DFT results

fcc Pt(110) on top of cubic CsPbCl$_3$(100), lattice match 4; r2SCAN+rVV10 (remark: this method failed a lab check: work of separation); work per unit area to separate the interface into two free surfaces: 1.12 J/m^2
P63/mmc NiAs(10-10) on Fm-3m CaS(100); r2SCAN+rVV10 (remark: this method failed a lab check: work of separation); work per unit area to separate the interface into two free surfaces: 0.473 J/m^2